arsenic triselenide (space group #4) by HSE → calculated least direct gap 1.74 eV, calculated band gap with spin-orbit coupling 1.70 eV; vs measured: As2Se3 (amorphous): optical gap = 1.76 eV (Tauc plot); As2Se3 (phase not stated): smallest direct gap = 2.2 eV (single crystal, optical absorption and photoconduction)